First-principles data

harmonic transition-state theory on rev-vdW-DF2 run on surface step chd* → cyclo[CH2CHCHCHCHCH]* + H* on the Ru(0001) surface carrying 5.9 preadsorbed Cl per nm², 1.02 nm² cell, chd: 1,3-cyclohexadiene (remark: this method missed its lab check on clean surfaces' barriers; any barrier to entering the layer is left out) finished: log10 of the reactive sticking coefficient at 300 °C, neglecting site blocking by the layer = 0.0